We ran RPBE at r2SCAN's lattice on the C_Si-v_Si complex in alpha-quartz SiO₂ (charge 0, C1 symmetry, local vibrational mode: the 3rd highest of 5, in a phonon gap) (remark: its lab check passed, but had no case like this; may depend on the cell's size and k-points) and found that its ν_harm is 898 cm⁻¹. We ran r2SCAN+rVV10 on the band of the Mo-O stretch of O bonded to Mo and Si (mixed with the Si-O stretch of O bonded to Mo and Si; motion of the slab's own bonds; one mode per cell) at the reacting site after the step O-H* + MoO2Cl2 → O-MoO2Cl* + HCl on Si(100)-(2×1) with 0.5 ML OH and 0.5 ML H (one of each on every dimer, OH all on one side of the row) (supercell cross-section 1.2 nm²) (remark: the product may have lower forms) and found that its ν̃_harm is 554 cm⁻¹ and its ν̃_harm with H replaced by ²H is 553 cm⁻¹. When the band of the symmetric N-H stretch of weakly hydrogen-bonded NH2 bonded to Si (4 modes per cell) at the reacting site before the step N-MoF5* + NH3 → N-MoF4(NH2)* + HF (earlier: MoF6 binds at N-H and loses F as HF; one surface proton had also moved) on β-Si₃N₄(0001) functionalized with NH₂ at 6.0/nm² and NH at 6.0/nm² (supercell cross-section 1.5 nm²) is calculated with rev-vdW-DF2 (remark: such values missed their lab check in r2SCAN+rVV10), the intensity-weighted average harmonic wavenumber is 3413 cm⁻¹.